At the PBEsol on r2SCAN+rVV10 geometries level, a free-standing (0001) film of 6 cation layers cut from layered hexagonal (P63/mmc) GaN (Miller indices referred to a 3.3 × 3.3 × 4.7 Å cell, clean surface) (remark: not checked against measurements) shows a surface energy (mean of both faces) of 0.4 J/m2, an energy relative to the bulk wurtzite (P63mc) phase of 549.6 meV per cation, an energy of the crystal that it was cut from relative to the bulk wurtzite (P63mc) phase of 470.8 meV per cation and a magnitude of the difference between its faces' vacuum levels of 0.01 eV. According to r2SCAN+rVV10, polar o-ZrO2 co-doped on the cation sublattice with In (3.12%) and Nb (3.12%) (fully relaxed, single Zr30InNbO64 SQS) has a density of 6.081 g/cm³ and an effective polar phonon frequency of 304 cm-1. According to HSE06-D3//r2SCAN+rVV10, EtSH adsorbed on α-cristobalite SiO2(101) with 4.9 single silanols per nm² (molecular adsorption, coverage 0.61 nm⁻²) (remark: the same calculation in r2SCAN+rVV10 missed its lab check) has an adsorption energy (negative if bound) of -0.67 eV. According to DFT-r2SCAN, an In atom (bonded to 5 O; to 6 O without the defect; 2.62 Å from the defect) at an O vacancy holding two H (charge 0; as two H on metals; the missing O was bonded to 4 In; nearest metals In at 2.3 Å, In at 2.6 Å, In at 2.6 Å, In at 2.8 Å and Zn at 3.0 Å) in amorphous indium zinc oxide with an atomic In:Zn ratio of 1:2 (remark: not checked against measurements; a learned potential made the glass; with the core hole its sign may differ) has an initial-state In 1s binding-energy shift (relative to its element's mean in the defect-free film) of -0.26 eV and an initial-state In 1s binding-energy shift (relative to the same atom without the defect) of 0.04 eV. At the r2SCAN-D4/SMD//B3LYP-D4 with no outer waters level, the displacement of 3 H2O from [Cu(H2O)6]²⁺(aq) by C3H2O4²⁻(aq) to form [Cu(C3H2O4)(H2O)3](aq) (ligand, in any protonation state: malonate) (remark: the same calculation in ωB97M-V/SMD missed its lab check; the method's mean absolute error on like measurements is 8.8 log units) shows a log10 of the binding constant at 25 °C of 21.0. At the harmonic transition-state theory on optB88-vdW//rev-vdW-DF2 level, the reaction TaF5* → TaF4* + F* on N-terminated ε-TaN(10-11) (remark: the same calculation in rev-vdW-DF2 missed its lab check on barriers; no saddle was found on the path) shows a log10 of the forward rate constant in s⁻¹ (200 °C) of 12.4, a log10 of the forward rate constant in s⁻¹ (300 °C) of 12.7, a log10 of the forward rate constant in s⁻¹ (400 °C) of 12.9, a log10 of the backward rate constant in s⁻¹ (300 °C, per site at unit coverages) of 3.1 and a log10 of the reaction probability per collision from the gas (300 °C) of 0.0. At the DFT-PBEsol level, CaTiO3 crystallized in a perovskite lattice (P21/c film in (111) orientation, strained -2% along both in-plane directions) (remark: not checked against measurements) shows a strain energy relative to the stress-free cell of 40.7 meV per formula unit and a mean in-plane stress (positive if tensile) of -6.7 GPa. At the a collision-limit estimate on ωB97M(2)//PBE0-D3(BJ) level, the gas-phase reaction ReO3I → ReO3 + I (remark: not checked against measurements) shows a log10 of an upper bound on the high-pressure rate constant in s⁻¹ (200 °C) of -15.2, a log10 of an upper bound on the high-pressure rate constant in s⁻¹ (300 °C) of -9.7 and a log10 of an upper bound on the high-pressure rate constant in s⁻¹ (400 °C) of -5.8. According to r2SCAN with HSE06 band edges, Mn in an interstitial position in aluminum nitride (AlN) (growth conditions chosen to minimise the dopant's formation energy, Mn chemical potential 0 eV referenced to the element) (remark: a lower state may be missing; not checked against measurements) has a formation energy with Fermi level at valence band top (charge +2) of 0.61 eV, a formation energy with Fermi level at valence band top (charge +1) of 3.22 eV, a formation energy with Fermi level at valence band top (charge 0) of 7.90 eV, a formation energy with Fermi level at valence band top (charge -1) of 12.97 eV, a formation energy with Fermi level at valence band top (charge -2) of 19.06 eV and a formation energy with Fermi level in mid gap of 6.02 eV. At the DFT-HSE06 level, wurtzite AlN co-doped with Ca on 8.33% of cation sites and O on 8.33% of anion sites (fully relaxed, single Al44Ca4N44O4 SQS, single domain) (remark: not checked against measurements) shows a piezoelectric constant e33 of 1.67 C/m², a piezoelectric constant e31 of -0.64 C/m², a piezoelectric constant e15 of -0.34 C/m² and a piezoelectric constant e31,f of a clamped film of -1.23 C/m². According to PW6B95-D3(BJ)//ωB97X-D3(BJ), the gas-phase ligand exchange WCl6 + AlI3 → WCl5I + AlClI2 (remark: not checked against measurements) has an activation enthalpy at 298 K (from separated reactants, singlet path) of 2.1 kJ/mol. According to harmonic transition-state theory on optB88-vdW//rev-vdW-DF2, *SiH3SiH2SiH2 → *SiH2SiH2 + *SiH3 on the Si-terminated (10-12) facet of NbSi2 (remark: the same calculation in rev-vdW-DF2 missed its lab check on barriers) has a log10 of the forward rate constant in s⁻¹ (200 °C) of 8.7, a log10 of the forward rate constant in s⁻¹ (300 °C) of 9.4 and a log10 of the forward rate constant in s⁻¹ (400 °C) of 9.9.